According to LDA, PbGa in I-4m2 (remark: doubtful: it includes the strain energy of another functional's geometry) has a formation enthalpy of 0.21 eV/atom.